Simulation summary

Task: estimate the DFT-r2SCAN result for NaPtAlO$_{4}$ (space group Imma).
Answer: elastic constant C$_{11}$ 227 GPa, elastic constant C$_{12}$ 78.5 GPa, elastic constant C$_{13}$ 97.4 GPa, elastic constant C$_{22}$ 307 GPa, elastic constant C$_{23}$ 151 GPa and elastic constant C$_{33}$ 200 GPa

Q: What does DFT-r2SCAN give for RhAu$_{2}$Zn (space group P4/mmm)?
A: The shortest Au–Au distance is 2.77 Å and the nearest-neighbour bond length d(Rh–Zn) is 2.77 Å.

Task: estimate the r2SCAN+rVV10 result for CuSeO$_{3}$ (space group P2$_{1}$/m).
Answer: theoretical smallest direct band-gap energy E$_{g}$,dir 1.40 eV

Q: What does DFT-r2SCAN give for Y$_{2}$Pd$_{4}$GaAl$_{3}$ (space group P-4m2)?
A: The absorptive part of the interband relative permittivity at 0.5 eV is 101, the absorptive part of the interband relative permittivity at 0.75 eV is 41, the absorptive part of the interband relative permittivity at 1 eV is 24, the absorptive part of the interband relative permittivity at 1.25 eV is 17, the absorptive part of the interband relative permittivity at 1.5 eV is 14 and the absorptive part of the interband relative permittivity at 2 eV is 8.1.

Task: estimate the r2SCAN+rVV10 result for Sr$_{2}$AgBi$_{2}$ (space group C2/m).
Answer: nearest-neighbour bond length d(Ag–Bi) 2.87 Å, nearest-neighbour bond length d(Sr–Bi) 3.31 Å and nearest-neighbour bond length d(Sr–Ag) 3.33 Å

Q: What does r2SCAN+rVV10 shifted to the HSE06 gap give for CdSbP (space group C2)?
A: The refractive index at 589 nm for light polarized along b is 4.70, the refractive index (589 nm, nearly ⊥ bc plane) is 5.07 and the n at 589 nm along the indicatrix axis 5° from the crystallographic c axis is 5.95.

Q: What does r2SCAN+rVV10 give for AsI3F6 (space group P-1)?
A: The fluorine 2p occupation number per atom is 5.5 and the F 2p-band center vs. VBM (occupied states) is -4.65 eV.

Task: estimate the DFT-r2SCAN result for 119Sn Mössbauer spectroscopy of CaPt$_{2}$SnSb (space group P2$_{1}$/m).
Answer: Sn isomer shift relative to CaSnO$_{3}$ or SnO$_{2}$ 1.63 mm/s, nuclear quadrupole splitting of Sn 0.72 mm/s, V$_{zz}$(Sn) -8.62 ×10²¹ V/m² and Sn quadrupolar asymmetry parameter η$_{Q}$ 0.18

Q: What does DFT-r2SCAN give for Rb$_{2}$SrNpO$_{4}$ (space group P2/m)?
A: The E$_{form}$ is -2.66 eV/atom.

Task: estimate the r2SCAN+rVV10 result for C16H17IN2O3 (space group P-1).
Answer: nitrogen 2p occupation number per atom 3.6, N 2p-band center vs. VBM (occupied states) -4.89 eV, iodine 5p occupation number per atom 4.9 and I 5p-band center vs. VBM (occupied states) -1.53 eV

Task: estimate the r2SCAN+rVV10 result for KTl$_{2}$NbS$_{4}$ (space group Pmn2$_{1}$).
Answer: average volume of potassium atoms by Bader partitioning 22.6 Å³, average volume of thallium atoms by Bader partitioning 32.5 Å³, average volume of niobium atoms by Bader partitioning 14.7 Å³ and average volume of sulfur atoms by Bader partitioning 36.2 Å³

Q: What does DFT-r2SCAN give for MoRh$_{2}$Cu (space group Pmmn)?
A: The bare plasma frequency ω$_{pl}$ is 4.29 eV, the root-mean-square Fermi velocity is 4.61 ×10⁵ m/s, the λ × ρ$_{0}$ is 13.0 ×10⁻¹⁶ Ω m², the smallest principal plasma frequency is 3.21 eV, the Drude plasma energy (maximum over directions) is 4.83 eV and the best-axis ρλ is 10.2 ×10⁻¹⁶ Ω m².